We ran rev-vdW-DF2 on the reaction Cu(hfac)2* → Cu(hfac)* + hfac* on Al-terminated θ-CuAl2(001) precovered with 10.9 H per nm² (1.83 nm² cell, hfac: hexafluoroacetylacetonate) (remark: the saddle has no imaginary mode on a rigid slab; the surface itself rearranges; the layer rearranges into a higher form than its reference, and a lower one may exist) and found that its copper-oxygen distance in the activated complex (bond being broken) is 2.87 Å, its net Bader charge of the adsorbate at the transition state is -4.97 e and its ΔE_ZPE‡ for the forward reaction is -0.01 eV. When the reaction Cu(acac)2* → Cu(acac)* + acac* on Al/Cu-terminated η2-CuAl(001) (axes b < c < a) (acac: acetylacetonate) is calculated with rev-vdW-DF2 (remark: it probably has a faster way to split), the copper-oxygen distance in the activated complex (bond being broken) is 2.88 Å, the TS imaginary mode frequency with a frozen slab (absolute value) is 45 cm⁻¹, the net Bader charge of the adsorbate at the transition state is -1.84 e and the ΔE_ZPE‡ for the forward reaction is 0.01 eV.